Simulation summary

Y4Fe4InGa (C2/m); r²SCAN; mean bond length at the In site for 2-fold coordination 2.807 angstrom; mean bond length at the Ga site for 2-fold coordination 2.741 angstrom